Computed values

According to HSE06 hybrid DFT, InGa4S7 (Pmn21) has a computed VBM–CBM gap of 1.30 eV.
According to HSE06 hybrid DFT, C$_{12}$H$_{21}$NO$_3$S (P2$_1$, #4) has a computed VBM–CBM gap of 6.17 eV.
According to r2SCAN meta-GGA, RhSi4As4 (P1) has a computed VBM–CBM gap of 0.00 eV.
According to HSE06 hybrid DFT, Sb$_4$As$_2$Se$_3$ (C2/m, #12) has a computed VBM–CBM gap of 0.07 eV.